DFT results

crystal & space group & case & functional & remark & formation energy per atom [eV per atom] \\
\hline
IrNi$_4$ & I4/m, No. 87 & - & SevenNet-l3i5 (machine-learned potential) & - & 0.0 \\
Ru$_2$BC & P-6m2, No. 187 & (1,1) superlattice & AM05 & - & 0.0 \\
ScLuH2Br4 & P-6m2 & 1/1 superlattice & rev-vdW-DF2 & - & -1.6 \\
LaAlSe$_2$ & Pm, No. 6 & - & vdW-DF-C09 & - & -1.5 \\
Hf4GaSn & P4/mcc & 1 + 1 superlattice & PBEsol & - & -0.4 \\
LaBrClI & P-1, No. 2 & (2,2) superlattice & r²SCAN & - & -2.4 \\
ordered CaMg$_2$Se$_{1.5}$S$_{1.5}$ & P2/c, No. 13 & (2,2) superlattice & LDA & doubtful: it includes the strain energy of another functional's geometry & -1.8 \\
ordered Nb$_2$Co$_3$Si$_{0.5}$Ge$_{0.5}$ & P-3m1, No. 164 & (1,1) superlattice & PBEsol & - & -0.5 \\
ordered Ba$_{0.5}$Sr$_{0.5}$S$_3$ & C2, No. 5 & (1,1) superlattice & PBEsol & - & -1.1 \\
Zr$_2$PtCo$_3$Si$_2$Ge$_2$ & Pm, No. 6 & (2,2) superlattice & PBEsol & - & -0.8 \\
ordered Cd$_{0.5}$Hg$_{0.5}$Se & R-3m, No. 166 & - & SCAN+rVV10 & - & -0.3 \\
ordered HfI$_{2.5}$Br$_{0.5}$ & Amm2, No. 38 & - & TM & doubtful: it includes the strain energy of another functional's geometry & -1.2 \\
V$_3$Al & Pm-3n, No. 223 & - & r²SCAN-L & doubtful: it includes the strain energy of another functional's geometry & -0.2 \\
TaFeNi$_2$ & P4/mmm, No. 123 & - & PBEsol & - & -0.3 \\
SnMgSeTe & P6$_3$mc, No. 186 & - & HSE06 & - & -0.7 \\
TiRhCu4 & F-43m & - & RPA@r²SCAN & - & -0.2 \\